Ge10PbSn (No. 8)
functional: PBEsol
volume: 25.2 A^3/atom

AgCu (No. 59)
functional: r2SCAN+SOC
volume: 14.6 A^3/atom